DFT results

Mo2ReS8V, nanosheet / rev-vdW-DF2 / mixing energy relative to isostructural Mo3ReS8 and V3ReS8 sheets: -73.11 meV atom⁻¹
V2MoReS8, sheet / GGA-PBE / mixing energy relative to isostructural Mo3ReS8 and V3ReS8 sheets: -30.80 meV atom⁻¹